{"formula": "a-InGaO (In:Ga = 2:1)", "case": "O atom (bonded to 3 In; 3.27 Å from the defect) at an O vacancy (charge +2; the missing O was bonded to 3 In and 1 Ga; nearest metals In at 2.4 Å, Ga at 2.5 Å, In at 2.5 Å, In at 2.6 Å and Ga at 3.3 Å)", "xc": "LAK on r²SCAN geometries", "remark": "such values missed their lab check; a learned potential made the glass; includes a lasting rearrangement of the glass", "¹⁷O QCC (C_Q) [MHz]": 3.57}